According to PBEsol ΔSCF on r2SCAN+rVV10 geometries, a surface Hf atom (bonded to 4 F and 4 O; 2.3 Å below the adsorbate-free surface's top heavy atom) beside intact adsorbed MeOH on fluorinated (-111) facet of m-HfO2 (θ_F = 18.3 nm⁻²) (at a coverage of 0.76/nm²) (remark: its lab check passed, but had no case like this; the surface is metastable, as it has a lower form; a bond of the surface opens; less sure for a transition metal in a compound) has a Hf 4f7/2 core-level shift with respect to the substrate line of 1.03 eV.